DFT results

[PBEsol on r2SCAN geometries] TaN (#187), Si solute, rich limits from the elemental reference phases or the onset of spontaneous vacancy formation, neglecting secondary compound phases (remark: the same calculation in r2SCAN missed its lab check; may not be converged with the cell's size; this route is in doubt): equilibrium Ea for N-vacancy-assisted diffusion from the ground-state site, Ta-rich = 6.03 eV, equilibrium Ea for N-vacancy-assisted diffusion from the ground-state site, N-rich = 13.67 eV